Simulation summary

We ran r²SCAN on Ag9Ge2IO8 (C2/m, No. 12) and found that its resistivity times mean free path along worst axis is 641 ×10⁻¹⁶ Ω m². When AgSc3 (Immm, No. 71) is calculated with r²SCAN, the resistivity times mean free path along worst axis is 20.8 ×10⁻¹⁶ Ω m².